SrBi2S4 [Cmcm]
functional: B1WC
computed minimum direct band gap: 1.632 eV

Pb6IrO [P-31m]
functional: vdW-DF3-opt2
volume per atom: 26 Å³ per atom

ordered AgAlS1.5Te0.5 [C2]
functional: N12-SX
remark: doubtful
harmonic average of the effective mass of holes over crystal directions: 1.209 m_0

ZrPd3 [Pm-3m], using the YPd3 cell parameters
functional: PET-OMAD-S (machine-learned potential)
incompressibility: 130 GPa

Co3Pt2Cu [C2/m], biaxially strained by -1.5% in the (001) plane
functional: MACE-MPA-0 (machine-learned potential)
elastic strain energy: 5.867 meV per atom
average of the two in-plane principal stresses (tension taken as positive): -4.939 GPa

Pb7SnTe8 [Fm-3m]
functional: evGW@r2SCAN
computed minimum direct band gap: 0.620 eV

As10Te3 [R-3m], 3 GPa
functional: r2SCAN+D3(BJ)
lattice parameter along the a axis: 3.833 Å
lattice parameter c: 68.21 Å
mass density: 6.497 g/cm^3
mean NN distance: 2.636 Å
shortest Te–neighbor distance in the first coordination shell: 2.761 Å
maximum first-shell bond length around tellurium: 2.913 Å

pyrochlore indium pyrosilicate, under biaxial strain of +2% in the (001) plane, other dimensions fixed
functional: GGA-PBEsol
effective mass of electrons: 0.25 m_0